Calculated properties

| Formula | Symmetry | Case | Functional | Remark | Result |
|---|---|---|---|---|---|
| Sc5GaN6 | C2/m | Cd substituting for Sc (site 1 of 3), 1 in 10 | r2SCAN | doubtful: it includes the strain energy of another functional's geometry | ΔE_sub 6.74 eV |
| InAl2N3 | P3m1 | Cd substituting for Al (site 2 of 4), 1 in 12 | LDA | - | net μ_spin per cell 0.986 μB; largest on-site spin moment 0.446 μB |
| monoclinic In3AlGa2P3As3 | #8 | - | PET-OMAD-S (machine-learned potential) | - | volume per atom 24.1 Å³/atom |
| orthorhombic ordered Sn0.5Ge0.25Si0.25O2 | #35 | point defect V(O)[0] (site 4 of 4), 24-atom simulation cell, with respect to the elemental phases | PBEsol | - | E_form 4.25 eV |
| tetragonal ZrCuSi2 | #129 | point defect Ge(Si) (4-fold site), at a (001) biaxial strain of -1% (ordered structure's axes), site fraction 1/16 | r2SCAN | - | electronic DOS in a window of about ±0.4 eV centered on the Fermi energy 0.319 states/eV per atom |
| orthorhombic AuGa | #62 | (001) surface plane, film thickness 6.5 Å | PBE | - | work function Φ 4.03 eV |
| Ta3Al5 | Pmmm | neutral Al vacancy (site 3 of 4), 32-atom cell, Al-rich | PBE | - | E_form 1.38 eV |
| tetragonal RhPt | #123 | (110) surface plane, film thickness 9.6 Å | PBE | - | electronic DOS in a window of about ±0.2 eV centered on the Fermi energy 1.858 states/eV per atom |
| rhombohedral Li6AgZn | #166 | - | PBEsol | - | electronic DOS in a window of about ±0.2 eV centered on the Fermi energy 0.441 states/eV per atom; second-order elastic constant C11 44.40 GPa; second-order elastic constant C12 20.31 GPa; second-order elastic constant C13 13.88 GPa; second-order elastic constant C33 51.49 GPa; second-order elastic constant C44 5.96 GPa |
| InNbS2Se2 | Pm | - | r2SCAN | - | electronic DOS in a window of about ±0.4 eV centered on the Fermi energy 0.236 states/eV per atom |
| orthorhombic Li2VAlO4 | #59 | - | PBEsol | - | lattice parameter a 4.034 Å; lattice parameter b 6.508 Å; c 5.900 Å; D_calc 3.341 g/cc; average nearest-neighbour interatomic distance 1.866 Å; closest atom–atom distance 1.790 Å |
| trigonal ordered W0.5Mo0.5SeTe | #156 | point defect Mo(Te)[0] (next to 3 Mo), simulation box of 24 atoms | PBE | - | net μ_spin per cell 2 μB; largest on-site spin moment 1.734 μB |
| Cd2Zn2SeTe3 | R3m | - | Stillinger-Weber (force field) | - | lowest zone-center optical phonon frequency (negative if imaginary) 38.78 cm⁻¹ |
| Ru3Ga | P63/mmc | (0001) surface, 4.3 Å film | optB88-vdW | - | electronic DOS in a window of about ±0.2 eV centered on the Fermi energy 1.164 states/eV per atom |
| monoclinic BiSb5Se3Te6 | #8 | 2D sheet, 2-layer | PBEsol+D3 | - | electron affinity 4.40 eV |
| rhombohedral Na2HCl | #166 | point defect Se(Cl), -0.8% biaxial strain in the (0001) plane (cubic {111}), 1 in 7 substituted | PET-OMat-S+D3(BJ) (machine-learned potential) | - | ΔE_sub 3.22 eV |